Calculated properties

[PBEsol] In6Al2O in Fm-3m: incompressibility = 49 GPa
[r²SCAN] KLiCdSe2 in #12: theoretical direct band gap = 2.014 eV
[SCAN+rVV10] USbBi in #129, (001) in-plane biaxial strain of +3.6%, no out-of-plane cell relaxation: net magnetization = 0.00 μB per atom
[PBE0-1/3] Ga4Al4Sb5As3 in #156: theoretical band gap = 1.37 eV
[PET-OMat-S (machine-learned potential)] Sr3MgFe2O9 in #156 (remark: without LO-TO splitting): maximum zone-center phonon frequency (no LO-TO splitting) = 594 cm⁻¹
[r²SCAN] Bi2WO6 in C2/m, -3% uniaxial strain along [010]: distance from tungsten to the furthest atom in its first coordination sphere = 2.235 Å, mean lateral strain ε_lat = 1.204 %
[r²SCAN] Cs2TlAlCl6 in Fm-3m, +1.5% biaxial strain in the (111) plane: hole effective mass (harmonic mean over directions) = 1.389 m_e, ΔE vs. the undeformed cell = 0.881 meV/atom, mean in-plane stress σ∥ (positive = tensile) = 0.376 GPa
[r2SCANh] Zr4Au4AlGa3 in #215: theoretical band gap = 1.19 eV